Simulation summary

- SrAuCd in Pnma, r2SCAN structure, axes b < a < c: LAK + Boltzmann transport with a constant mean free path (remark: not checked against measurements) transverse Lorentz-force magnetoresistance Δρ/ρ (mean over three axes, B × MFP = 100 T nm) 2.6 %, transverse Lorentz-force magnetoresistance Δρ/ρ (mean over three axes, B × MFP = 1000 T nm) 53 %, longitudinal orbital magnetoresistance Δρ/ρ at Bℓ = 100 T nm, averaged over three axes 1.2 %, longitudinal orbital magnetoresistance Δρ/ρ at Bℓ = 1000 T nm, averaged over three axes 20 %
- AsCuSiZr in P4/nmm, #129, r2SCAN-optimized geometry: PBEsol + Boltzmann transport with a constant mean free path (remark: not checked against measurements) transverse Lorentz-force magnetoresistance Δρ/ρ (mean over three axes, B × MFP = 100 T nm) 2.4 %, transverse Lorentz-force magnetoresistance Δρ/ρ (mean over three axes, B × MFP = 1000 T nm) 93 %, longitudinal orbital magnetoresistance Δρ/ρ at Bℓ = 100 T nm, averaged over three axes 1.4 %, longitudinal orbital magnetoresistance Δρ/ρ at Bℓ = 1000 T nm, averaged over three axes 48 %
- CsCl-type CdY, r2SCAN-optimized geometry: r2SCAN+SOC + Boltzmann transport with a constant mean free path (remark: not checked against measurements) transverse Lorentz-force magnetoresistance Δρ/ρ (mean over three axes, B × MFP = 100 T nm) 1.2 %, transverse Lorentz-force magnetoresistance Δρ/ρ (mean over three axes, B × MFP = 1000 T nm) 24 %, longitudinal orbital magnetoresistance Δρ/ρ at Bℓ = 100 T nm, averaged over three axes 0.22 %, longitudinal orbital magnetoresistance Δρ/ρ at Bℓ = 1000 T nm, averaged over three axes 5.9 %
- HSi3Y5 in P63/mcm, #193, r2SCAN-optimized geometry: HSE06 + Boltzmann transport with a constant mean free path (remark: not checked against measurements; a lower, magnetic state may exist) transverse Lorentz-force magnetoresistance Δρ/ρ (mean over three axes, B × MFP = 100 T nm) 2.7 %, transverse Lorentz-force magnetoresistance Δρ/ρ (mean over three axes, B × MFP = 1000 T nm) 74 %, longitudinal orbital magnetoresistance Δρ/ρ at Bℓ = 100 T nm, averaged over three axes 0.76 %, longitudinal orbital magnetoresistance Δρ/ρ at Bℓ = 1000 T nm, averaged over three axes 17 %